DFT results

Task: estimate the transition-state theory on optB88-vdW//r2SCAN+rVV10 result for MoOF4 adsorbed on a full inhibitor layer of butanethiol (bound by BuSH → C4H9S* + ½ H2; 5.9 per nm²), less one molecule per cell, on pristine Mo(110) (cell footprint 1.54 nm², gas pressure set to 10 Pa) (remark: not checked against measurements; it binds more strongly between the inhibitors; the adsorbed precursor is ionized, so this holds only at about one per cell; with estimated vibrations).
Answer: log10 of the equilibrium fractional coverage by the intact molecule at 400 °C, ignoring reactions -2.2

Task: estimate the r2SCAN+rVV10 result for the reaction O-[C4H12NSi]* + Hf(MeCp)2Me(OMe) → O-Hf(MeCp)2(OMe)* + [C4H12NSi]Me (Hf(MeCp)2Me(OMe) = methoxo(methyl)bis(methylcyclopentadienyl)hafnium) at a full inhibitor layer of bis(dimethylamino)dimethylsilane (bound by SiMe2(NMe2)2 + H* → SiC4H12N* + C2H7N; 2.1 per nm²) on amorphous SiO2 with 4.1 OH per nm² (1.45 nm² cell) (remark: an unconfirmed saddle; one patch of a glass that a learned potential made; the slab has a lower form).
Answer: transition-state Si–C distance (reacting atoms) 2.30 Å, transition-state Hf–O distance (reacting atoms) 4.40 Å, transition-state Si–O distance (reacting atoms) 1.78 Å and transition-state Hf–C distance (reacting atoms) 2.35 Å

Q: What does r2SCAN+rVV10 give for the reaction Si2H6(g) → Si2H5* + H* (dissociative adsorption) at the two atoms of one dimer (bare Ge and bare Ge) on clean 2×1 surface of pseudomorphic Si0.75Ge0.25(001) with the Si in-plane lattice parameter (in-plane strain −1.0%) (A = 2.36 nm² per surface cell) (remark: this method missed its lab check on barriers; one random arrangement of the alloy)?
A: The energy barrier measured from the adsorbed state is 0.50 eV, the transition state energy with respect to the isolated reactants is -0.09 eV, the barrier for the reverse reaction is 1.81 eV and the overall activation energy, largest rise from any state to a later one is 0.50 eV.

Task: estimate the PBEsol ΔSCF on r2SCAN+rVV10 geometries result for an F atom (in F5W; bonded to W; accepting an H bond from O; one of 4 alike) of the adsorbed product of the step O-H* + WF6 → O-WF5* + HF on amorphous InGaZnO4 with 6.9 OH per nm² (coverage 0.86 per nm²) (remark: not checked against measurements; one small patch, and a learned potential made the glass; the surface is metastable, as it has a lower form; the product may have lower forms).
Answer: ΔEB(F 1s) relative to W-bonded F in WF6 gas -3.48 eV

Q: What does LAK on r2SCAN geometries give for an O atom (bonded to 2 In, 1 Ga and 1 Zn at 1.89 to 2.26 Å) in amorphous indium gallium zinc oxide with an atomic ratio of In:Ga:Zn = 10:1:1 (quenched, defect-free, sample ID 2) (remark: such values missed their lab check; a learned potential made the glass)?
A: The ¹⁷O QCC (C_Q) is 2.16 MHz.

Q: What does r2SCAN+rVV10 give for the Cu_n cluster (n = 4) on Si(100)-(2×1) precovered with one OH + H pair per dimer, all OH on a single side of the dimer row (most stable horizontal arrangement) (remark: an atom lies within the surface; the flat form isn't level)?
A: The shortest Cu-Cu bond length in the cluster is 2.27 Å, the minimum distance to surface H atoms is 1.63 Å, the Hirshfeld-partitioned net spin moment on the supported cluster is 0.0 μ_B and the adhesion energy relative to the free cluster frozen in its supported geometry (positive = bound) is 4.86 eV.

Q: What does RPBE//r2SCAN+rVV10 give for the reaction HF(g) → HF(surface, split or whole) on AlN(10-10), with one OH on each top Al and one H on each top N, after adsorbing 6.5 HF per nm² (0.93 nm² cell) (remark: not checked against measurements; a rebuilt layer, which a real surface needn't reach; the starting surface has a lower form)?
A: The ΔEr averaged over coverage from 0 to this value is -1.76 eV and the mean differential reaction energy over the coverage step from 4.3 per nm² to this coverage is -1.49 eV.

Q: What does r2SCAN+rVV10 give for tetragonal HfO2 (P42/nmc) with cation sites 3.12% occupied by Sn and O sites 3.12% vacant, uncompensated (no applied stress, one SQS realization with cell contents Hf31SnO62)?
A: The density is 10.421 g cm⁻³.